{"compound": "TaNb₂Si₂C₅", "space_group": "P3m1, #156", "method": "DFT (r2SCAN)", "remark": "without LO-TO splitting", "highest Γ-point phonon frequency [cm⁻¹]": 807}
{"compound": "SrLiCu2", "space_group": "R-3m", "method": "DFT (r2SCAN)", "density [g/cc]": 4.338, "average nearest-neighbour interatomic distance [Å]": 2.639, "a-axis length [Å]": 4.293, "c lattice constant [Å]": 15.95, "mean distance between the lithium site and the 6 closest atoms [Å]": 2.507}
{"compound": "Ruddlesden-Popper Sr₂TiO₄", "experimental value": "a = 3.884, c = 12.6 Å (K2MgF4 type), density 4.7 g/cm³", "method": "DFT (r2SCAN)", "a-axis length [Å]": 3.889, "c lattice constant [Å]": 12.59, "density [g/cc]": 5.011, "average nearest-neighbour interatomic distance [Å]": 2.109, "shortest Sr–neighbor distance in the first coordination shell [Å]": 2.477, "longest Sr bond length in the first coordination shell [Å]": 2.754}
{"compound": "GaSb", "space_group": "R-3m, #166", "experimental value": "GaSb (sphalerite, F-43m): band gap 0.72 eV", "method": "HISS", "theoretical energy band gap [eV]": 0.70}
{"compound": "MnCoIrSn", "space_group": "Pmmm, #47", "method": "WC", "net spin moment [μ_B/atom]": 1.13}
{"compound": "PtS", "space_group": "P42/mmc", "system": "-2.4% biaxial strain in the (110) plane, other dimensions held", "experimental value": "unstrained PtS (P42/mmc): optical gap 0.8 eV (298 K)", "method": "hybrid DFT (HSE06)", "theoretical energy band gap [eV]": 1.79}
{"compound": "ZrZnGa2", "space_group": "P4/mmm", "system": "at 1.5 GPa", "method": "PET-MAD-S 1.6 (machine-learned potential)", "minimum optical phonon frequency ω_min at the Γ point (imaginary modes negative) [cm⁻¹]": 110.6}
{"compound": "Co₇Ag", "space_group": "Fm-3m, #225", "system": "on the lattice of Co7Cu", "method": "DFT-PBEsol", "remark": "without LO-TO splitting", "highest Γ-point phonon frequency [cm⁻¹]": 353}